Simulation summary

Task: estimate the DFT (r2SCAN) result for Gd3Co7Ni2B6 in Cmmm.
Answer: mean atomic volume 10.9 Å³/atom

Q: What does DFT (r2SCAN) give for Li2MgCd in F-43m?
A: The mean atomic volume is 19.2 Å³/atom.

Task: estimate the r2SCAN+rVV10 result for KNaTl2Se4 in I422.
Answer: mean atomic volume 27.1 Å³/atom

Q: What does DFT (r2SCAN) give for NbGeSb in P4/nmm?
A: The mean atomic volume is 19.1 Å³/atom.